Computed values

DFT-r2SCAN gives a Si monovacancy near the interface between HfO₂ and Si(001) (on the Si side, 1.7 Å from interface 1 (HfO₂ on the top (001) face of Si), site with 4 Si nearest neighbors) (remark: one site in one model; one charge is only metastable; the defect moves or rebonds away from this site; includes a wider rearrangement of the stack; the carrier is trapped on other atoms nearby; not converged with the cell's size; the same calculation in HSE06 missed its lab check) a transition level above valence band of Si (0/-2) of 1.21 eV.
DFT-r2SCAN predicts that a Si dangling bond (backed by three Si, a centre of the Pb family) with added O near the interface of SiO2 on Si(001) (model 3) (0.9 Å into the Si from interface 1) (remark: one site in one model; a lower structure may be missing; the passivant also bonds to other atoms; includes a wider rearrangement of the stack; its rebonding leaves an atom further out short of a bond; the same calculation in HSE06 missed its lab check) has a transition level above valence band of Si (+1/0) of 0.01 eV.
DFT-HSE06 gives interstitial C near the interface of HfO2/SiO2 on Si(001) (model 2) (0.1 Å into the amorphous SiO2 from interface 3, the second interface of SiO2 with HfO2, bonded to 2 O + 1 Si at charge +2, bonded to 1 Hf + 1 O + 1 Si at charge -1) (remark: one site in one model; includes a wider rearrangement of the stack; not converged with the cell's size; this method missed its lab check) a transition level above valence band of Si (+2/0) of 0.61 eV, a transition level below conduction band of Si (+2/0) of 0.51 eV, a transition level above valence band of amorphous HfO2 (+2/0) of 3.36 eV, a transition level below conduction band of amorphous HfO2 (+2/0) of 2.20 eV, a transition level above valence band of amorphous SiO2 (+2/0) of 4.20 eV and a transition level below conduction band of amorphous SiO2 (+2/0) of 3.27 eV.
TASK predicts that a regular Si-Si bond with added F near the interface of Si4O5N2 on Si(001) (0.1 Å into the amorphous Si4O5N2 from interface 2) (remark: one site in one model; its depth differs with its charge; the same calculation in HSE06 missed its lab check) has a transition level above valence band of Si (+1/0) of 0.24 eV.
DFT-HSE06 predicts that N_Si + H near the Si₃N₄/Si(001) interface (depth in Si = 2.1 Å, relative to interface 1) (remark: one site in one model; a metastable level; includes a wider rearrangement of the stack; this method missed its lab check) has a transition level above valence band of Si (+2/+1) of 0.04 eV.
DFT-r2SCAN gives an O vacancy with added H near the interface of Hf₀.₅Zr₀.₅O₂/SiO₂ on Si(001) (0.1 Å into the amorphous SiO2 from interface 2, the first interface of SiO2 with Hf0.5Zr0.5O2) (remark: one site in one model; one charge is only metastable; the passivant doesn't stay bonded at the defect; its depth differs with its charge; the same calculation in HSE06 missed its lab check) a transition level above valence band of Si (+2/+1) of -1.91 eV.
TASK predicts that a Si monovacancy near the interface between Al₂O₃ and Si(001) (0.2 Å into the Si from interface 1, the upper (001) face of Si against Al2O3, at a site bonded to 2 O + 2 Si) (remark: one site in one model; one charge is only metastable; includes a wider rearrangement of the stack; its rebonding leaves an atom further out short of a bond; not converged with the cell's size; the same calculation in HSE06 missed its lab check) has a transition level above valence band of Si (0/-1) of 1.77 eV.
DFT-HSE06 gives interstitial O near the Si₂N₂O/Si(001) interface (0.6 Å deep in the Si from interface 2, bonds to 2 Si at charge 0 vs. 2 Si at charge -2) (remark: one site in one model; one charge is only metastable; the defect moves or rebonds away from this site; this method missed its lab check) a transition level above valence band of Si (0/-1) of 4.18 eV, a transition level below conduction band of Si (0/-1) of -3.05 eV, a transition level above valence band of amorphous Si2N2O (0/-1) of 5.89 eV and a transition level below conduction band of amorphous Si2N2O (0/-1) of -0.88 eV.
DFT-HSE06 gives a Si vacancy near the interface of pseudomorphic Si on Si0.75Ge0.25(001) (7.4 Å into the Si from interface 1, at a site bonded to 4 Si) (remark: one site in one model; one charge is only metastable; this method missed its lab check) a transition level above valence band of Si (+1/0) of 0.11 eV and a transition level below conduction band of Si (+1/0) of 0.87 eV.